Simulation summary

Task: estimate the r2SCAN result for perovskite InLaO3.
Answer: net spin moment 0.0 Bohr magnetons per atom

Q: What does HSE06 give for NdTeF in P4/nmm?
A: The volume is 22 Å^3/atom.